With rVV10, we obtain for V3MoS5Se3 [P3m1] (on the lattice of W3MoS5Se3) a net spin moment of 0.2 Bohr magnetons per atom.
Calculations on Ca2AuAs [Fm-3m] with PBEsol yield an E_f of -1.0 eV per atom.
Calculations on Ca6Ni3Pd2Rh [Immm] with WC yield a theoretical VBM–CBM gap of 0.0 eV.
With PBEsol, we obtain for CuAlSTe [I2_12_12_1] a volume of 22 A^3/atom.
With PBEsol, we obtain for Ta4AlGe [I422] (remark: without LO-TO splitting) a highest phonon wavenumber at q = 0 (without LO–TO splitting) of 425 cm-1.
Calculations on Ge3S2Se4 [P-3m1] with rev-vdW-DF2 yield a mean density of states in a window of roughly ±0.2 eV centred on EF of 0.254 states/eV per atom.
With PBEsol, we obtain for MgZr2Rh [P4mm] (+1% uniaxial strain parallel to [110]) (remark: without LO-TO splitting) a highest phonon wavenumber at q = 0 (without LO–TO splitting) of 284 cm-1.
Calculations on ordered Al1.5Ga0.5SbBi [Fmm2] with PBEsol yield a shear sound speed (polycrystalline) of 2.157 km/s and a Debye temperature from elastic wave velocities of 228.9 K.